First-principles data

Compound & Symmetry & Theory & Remark & E_mix (ref. NiAuSn₄ and CoAuSn₄, both P4/mmm) [meV per atom] \\
\hline
Au₂CoNiSn₈ & I4/mmm & LDA & doubtful & -1.853 \\